antimony-doped SiGe (F-43m) with a dopant concentration of 7.3×10²⁰ atoms/cm³ (3.12% of the germanium replaced) (ordered alloy, periodic dopants in charge state q = 0, undoped lattice parameters from r2SCAN, w/o SOC) was studied in TASK on r2SCAN geometries (remark: not checked against measurements), where its rigid-band Fermi level above the CBM of the pristine host at the same electron density equals 0.237 eV and its electronic density of states at E$_F$ from the undoped band structure, rigidly filled with the same number of conduction electrons equals 4.6e+21 per eV per cm³.
Si3Ge (P-4m2) with P on 3.12% of the Ge sites (3.8×10²⁰ cm⁻³) (ordered alloy, periodic array of neutral dopants, at the undoped r2SCAN lattice, no spin-orbit coupling) was studied in DFT-r2SCAN (remark: not checked against measurements; the sampled k-points may miss some valleys), where its ε$_F$ − ε$_c$ for the undoped host with a jellium background at matched electron concentration equals 0.298 eV.
bulk ZnO (P63mc) in which molybdenum occupies 2.78% of the zinc positions (impurity density 1.2×10²¹ cm⁻³) (neutral impurities periodically arranged on sites of 3m symmetry, undoped crystal's r2SCAN cell dimensions, no spin-orbit interaction) was studied in TASK on r2SCAN geometries (remark: not checked against measurements; the Fermi level is uncertain; dopant states pin the Fermi level, so the carrier count is an estimate), where its Fermi level position with respect to the conduction band edge (E$_F$ − E$_c$) equals 1.450 eV.
bromine-doped SnO$_2$ (space group P42/mnm) with 2.08% of the oxygen substituted (1.1×10²¹ dopant atoms/cm³) (periodic array of neutral dopants, at the undoped r2SCAN lattice, site symmetry m, no spin-orbit coupling) was studied in TASK on r2SCAN geometries (remark: not checked against measurements; another form is close in energy, and other methods may prefer it), where its ε$_F$ − ε$_c$ for the undoped host with a jellium background at matched electron concentration equals 1.215 eV.
Within DFT-r2SCAN, Sb-doped SnO$_2$ (P42/mnm, 2.08% of Sn sites substituted, 5.7×10²⁰ cm⁻³) (neutral dopants in a periodic supercell, undoped r2SCAN lattice parameters, without SOC) (remark: not checked against measurements) is found to have an ε$_F$ − ε$_c$ for the undoped host with a jellium background at matched electron concentration of 0.900 eV.
GaN (P63mc) with Ge on 2.08% of the Ga sites (9.2×10²⁰ cm⁻³) (periodic array of neutral dopants, at the undoped r2SCAN lattice, no spin-orbit coupling) was studied in DFT-r2SCAN (remark: not checked against measurements), where its Fermi level position with respect to the conduction band edge (E$_F$ − E$_c$) equals 1.168 eV.
Within TASK on r2SCAN geometries, bulk Ge (Fd-3m) containing Sb_Ge defects at a site fraction of 0.781% (3.4×10²⁰ cm⁻³) (neutral dopants arranged periodically, fixed undoped r2SCAN cell, without spin-orbit interaction, E$_c$ evaluated at L) (remark: not checked against measurements; the sampled k-points may miss some valleys) is found to have a Fermi level position with respect to the conduction band edge (E$_F$ − E$_c$) of 0.274 eV.
Within LAK on r2SCAN geometries, InP (F-43m) with Se on 3.7% of the P sites (7.3×10²⁰ cm⁻³) (periodic array of neutral dopants, at the undoped r2SCAN+rVV10 lattice, no spin-orbit coupling) (remark: not checked against measurements; the sampled k-points may miss some valleys) is found to have an ε$_F$ − ε$_c$ for the undoped host with a jellium background at matched electron concentration of 0.838 eV.
GaAs (F-43m) with Sn on 3.7% of the Ga sites (8.1×10²⁰ cm⁻³) (periodic array of neutral dopants, at the undoped r2SCAN lattice, no spin-orbit coupling) was studied in TASK on r2SCAN geometries (remark: not checked against measurements; the sampled k-points may miss some valleys), where its ε$_F$ − ε$_c$ for the undoped host with a jellium background at matched electron concentration equals 0.686 eV.
bulk ZnO (P63mc) in which hafnium occupies 2.78% of the zinc positions (impurity density 1.2×10²¹ cm⁻³) (neutral dopants in a periodic supercell, undoped r2SCAN lattice parameters, without SOC) was studied in LAK on r2SCAN geometries (remark: not checked against measurements), where its Fermi level position with respect to the conduction band edge (E$_F$ − E$_c$) equals 1.616 eV.
β-Ga2O3 (C2/m) with H on 1.67% of the O sites (9.5×10²⁰ cm⁻³) (periodic array of neutral dopants, site beside 3 Ga (1 of them tetrahedral), at the undoped r2SCAN lattice, site symmetry m, no spin-orbit coupling) was studied in HSE06 on r2SCAN geometries (remark: not checked against measurements; another form is close in energy, and other methods may prefer it; the Fermi level is uncertain), where its Fermi level position with respect to the conduction band edge (E$_F$ − E$_c$) equals 0.884 eV.
Within DFT-r2SCAN, bulk ZnO (P63mc) in which molybdenum occupies 6.25% of the zinc positions (impurity density 2.6×10²¹ cm⁻³) (neutral dopants in a periodic supercell, undoped r2SCAN lattice parameters, without SOC) (remark: not checked against measurements) is found to have an ε$_F$ − ε$_c$ for the undoped host with a jellium background at matched electron concentration of 1.785 eV.